DFT results

With r²SCAN with semicore states, we obtain for an O atom (bonded to 1 In and 2 Zn at 1.92 to 2.12 Å) in In-Zn-O in the amorphous phase (In:Zn at. ratio 1:5) (quenched sample no. 1, free of defects) (remark: such values missed their lab check; a learned potential made the glass) a quadrupole coupling C_Q of ¹⁷O of 3.49 MHz.
Calculations on the Na_i defect in cubic Sc2O3 (at the energy minimum of the migration path) with PBEsol (remark: not checked against measurements) yield a lowest principal value of the elastic dipole (positive if it expands the crystal) (charge +1, Fermi level at the valence band top) of 8.3 eV, a middle principal value of the elastic dipole (positive if it expands the crystal) (charge +1, Fermi level at the valence band top) of 8.3 eV and a highest principal value of the elastic dipole (positive if it expands the crystal) (charge +1, Fermi level at the valence band top) of 8.6 eV.